{"formula": "CuAuMnGeSe4", "sg": "No. 82", "xc": "SCAN", "remark": "doubtful: it includes the strain energy of another functional's geometry", "formation energy referenced to the I-42m phases of Cu2MnGeSe4 and Au2MnGeSe4 [meV atom⁻¹]": -1.869}